formula & symmetry & case & functional & surface energy γ [J/m^2] \\
\hline
ilmenite-type LiNbO3 & R-3 & (0001) surface, 14.2 Å film & DFT (PBEsol) & 0.28 \\
TaGe2 & Fddd & (001) surface, 8.9 Å film & PET-MAD-S 1.6 (machine-learned potential) & 1.65 \\
(100)-oriented LaCoSi surface & P4/nmm & 10.0 Å film & MACE-MPA-0 (machine-learned potential) & 1.11 \\
(100)-oriented PtCu6 surface & C2/m & 8.6 Å film & DFT (PBE) & 1.36 \\